First-principles data

With PET-OMat-S (machine-learned potential), we obtain for a neutral S interstitial in BaLaCuS2Se (space group Cmcm) (36-atom cell, from the pure elements) a formation energy of 0.6 eV.

Calculations on Sr substituting for Ba in BaPbSn2O6 (space group Pmm2) (1 in 4) with vdW-DF2 yield a computed widest gap near the Fermi level of 1.034 eV and a computed gap between filled and empty levels of 1.034 eV.

Calculations on TiV (space group P4/nmm) with DFT-PBEsol yield a volume of 15 Å³/atom.

Calculations on the (110) surface of PbSe2 (space group Pa-3) (10.1 Å film) with HSE12 (remark: doubtful: it includes the strain energy of another functional's geometry) yield a surface energy of 0.3 J/m2.

With DFT (LDA), we obtain for BiAs3 (space group R-3m) a density of states within about 0.2 eV of the Fermi level of 0.135 states/eV per atom.

With DFT-PBEsol, we obtain for the (1 0 0) surface of Cu2SiSeTe2 (space group Cmc2_1) (12.2 Å thick film) a computed band gap of 0.5 eV.

Calculations on the (0 0 1) surface of CrAsTe (space group P2_13) (12.5 Å thick film) with HISS yield a computed band gap of 0.9 eV.

Calculations on the (0 1 0) surface of NbFeP (space group Pnma) (7.1 Å thick film) with PBEsol+DMFT yield a largest lasting moment of a d shell in the paramagnet of 1.076 μB, a largest instantaneous moment of a d shell of 2.015 μB and a mass enhancement of the quasiparticles of 1.784.